With r2SCAN, we obtain for Mn2CoS3O3 in Cm (remark: doubtful: the run may have ended in a false, metastable or unconverged electronic or spin state) a net magnetization of 0.8 μB/atom.
Calculations on the (010) surface of Mn3Fe2Co in Cmm2 (3.9 Å film) with HSE06 yield a net magnetization of 3.2 μB/atom.
With PBEsol, we obtain for the (100) surface of YFePdSi2 in I-4m2 (5.9 Å film) (remark: doubtful) a net magnetization of 0.1 μB/atom.
Calculations on the (010) surface of MgMnBi2S4Br2 in C2/m (7.8 Å film) with HISS (remark: not the ground state) yield a net magnetization of 0.5 μB/atom.